Simulation summary

Calculations on Lu2YPt2 in C2/m with r2SCAN meta-GGA yield an atomic volume of 23 Å³ per atom.
With GGA-PBE, we obtain for LaB₃O₆ in No. 9 (spin polarization neglected) a formation energy per atom of -2.7 eV atom⁻¹.